HSE06 gives polar orthorhombic (Pca21) HfO2 with Nd on 6.25% of the cation sites and compensating vacancies on 1.56% of the O sites (stress-free, one quasi-random Hf30Nd2O63 cell, single domain, axis 1 the long one and 3 along the polarization as counted from fluorite) (remark: not checked against measurements) an elastic stiffness C11 of 344 GPa, an elastic stiffness C22 of 390 GPa, an elastic stiffness C33 of 388 GPa, an elastic stiffness C23 of 126 GPa, an elastic stiffness C13 of 101 GPa and an elastic stiffness C12 of 133 GPa.